Calculated properties

| Compound | Case | Method | Remark | Result |
|---|---|---|---|---|
| amorphous indium gallium oxide with an atomic In:Ga ratio of 1:2 | O atom (bonded to 1 In and 2 Ga; 2.94 Å from the defect) at an O vacancy with two H 3.5 and 4.1 Å away (charge 0; as two H on metals; the missing O was bonded to 1 In and 2 Ga; the metals nearest to the vacant site are Ga at 2.0 Å, In at 2.0 Å, Ga at 2.3 Å, In at 3.0 Å and In at 3.5 Å) | LAK on r2SCAN geometries | such values missed their lab check; a learned potential made the glass | quadrupole coupling C_Q of ¹⁷O 5.33 MHz |
| orthorhombic-phase (100) Hf0.5Zr0.5O2 on top of a-SiO2 | O atom (bonded to 1 Si at 1.61 Å, 1 Hf at 2.17 Å and 1 Zr at 2.35 Å; 4.1 Å from the defect's centre; 0.1 Å into the amorphous SiO2 from the interface) at an O vacancy (charge +2; 3.0 Å into the orthorhombic Hf0.5Zr0.5O2 from the interface) in a stack | r2SCAN ΔSCF on HSE06 geometries | atoms' shifts narrowly missed their lab check; one small model of the interface; the alloy is an ordered stand-in | core-level O 1s binding-energy shift (relative to the same atom without the defect) 1.29 eV |